First-principles data

1. Al3B2P4O16(PO4) [I-4]: r2SCAN enthalpy of formation -2.7 eV/atom
2. B1 Ga1 S4 Zn1 [I-4]: r2SCANh enthalpy of formation -0.8 eV/atom
3. Al4 Re3 Ta1 [P4mm]: r2SCAN enthalpy of formation -0.4 eV/atom
4. K1 N2 Sb1 [R-3m]: r2SCAN enthalpy of formation 0.1 eV/atom
5. W2Re3Co3B4 [Pm]: PBE enthalpy of formation -0.3 eV/atom
6. Au2 Tm1 [I4/mmm]: PBE enthalpy of formation -0.9 eV/atom
7. Ge2Te3 [P1]: r2SCAN+rVV10 enthalpy of formation 0.0 eV/atom
8. Rb2PdO2 [Immm]: PBEsol enthalpy of formation -1.0 eV/atom
9. N1 Pb1 Sm3 [Pm-3m]: r2SCAN enthalpy of formation -1.1 eV/atom
10. Ag1 Cu1 Se1 [P4/nmm]: r2SCAN enthalpy of formation -0.1 eV/atom
11. Lu1 Pd1 Pt1 Sc1 [F-43m]: PBE enthalpy of formation -1.1 eV/atom
12. Ba1 O3 Rh1 [Pnma]: PBE enthalpy of formation -1.7 eV/atom